Calculated properties

triclinic CdHgZn3Te5 (space group No. 1), neutral native Te interstitial (Te_{i}), 30-atom supercell, elemental reference states | r²SCAN | E_f: 2.06 eV
cubic Cs2NaScH6 (space group No. 225) | PET-MAD-S 1.6 (machine-learned potential) | longitudinal sound speed in the polycrystalline material: 3.613 km s⁻¹ | transverse sound velocity vt of the polycrystalline aggregate: 2.239 km s⁻¹ | Debye temperature from elastic wave velocities: 280.7 K
monoclinic LaAlGeO5 (space group No. 15) | RS-DDH | computed band gap Eg: 6.33 eV
trigonal Nb3Mn8Si (space group No. 156), neutral Nb vacancy (VNb) (next to 12 Mn, 3 Nb and 1 Si), 36-atom host supercell | r²SCAN+rVV10 (remark: doubtful) | density of states within about 0.4 eV of the Fermi energy: 0.913 states/eV per atom | spin polarisation near the Fermi level: -7.33 % | net μ_spin per cell: 20.87 Bohr magnetons | largest single-site spin moment (m_max): 2.760 Bohr magnetons
monoclinic La5TlSe3S (space group No. 8) | r²SCAN | density of states within about 0.4 eV of the Fermi energy: 0.463 states/eV per atom | energy of mixing ΔE_mix (reference states: La5TlSe4 and La5TlS4, both in space group I4/m): 4.354 meV atom⁻¹
trigonal HgZn5S6 (space group No. 156), neutral native S interstitial (S_{i}), 48-atom host supercell | GGA-PBEsol | max. displacement of host atoms: 1.618 angstrom
orthorhombic InGaAl10Sb2As10 (space group No. 42) | MACE-MPA-0 (machine-learned potential) | G_VRH: 30.22 GPa | E_Hill: 79.46 GPa | ω_max(Γ) of the simulation cell: 342.4 cm^-1 | energy of mixing ΔE_mix (reference states: InAl5SbAs5 and GaAl5SbAs5, both in space group Pmm2): 2.090 meV atom⁻¹ | polycrystalline Poisson's ratio ν (Hill average): 0.315 | empirically estimated Vickers hardness: 4.563 GPa
tetragonal VPt9Pd2 (space group No. 123), substitutional Ni on the Pt site (Ni_{Pt}) (site 4 of 4), site fraction 1/36 | r²SCAN | density of states within about 0.4 eV of the Fermi energy: 1.249 states/eV per atom
(11-20) trigonal GaBNP surface (space group No. 156), slab thickness = 6.4 Å | r²SCAN+D4 | ionisation energy: 5.48 eV
L12 TiRh3, substitutional Pt on the Ti site (PtTi), site fraction 1/8 | r²SCAN | length of lattice vector a: 3.828 angstrom | average bond length at the dopant site (12 nearest neighbors): 2.701 angstrom | atomic volume change ΔΩ/Ω0: 0.247 %
TiWN (space group I41md), (110) surface, 4.5 Å film | r²SCAN | surface energy γ: 3.05 J m⁻²
ZrCu5 (space group P6/mmm), Mo substituting for Zr, 1 in 6 | r²SCAN | length of lattice vector a: 4.787 angstrom | lattice constant c: 4.076 angstrom | average bond length at the dopant site (6 nearest neighbors): 2.689 angstrom | atomic volume change ΔΩ/Ω0: -1.168 %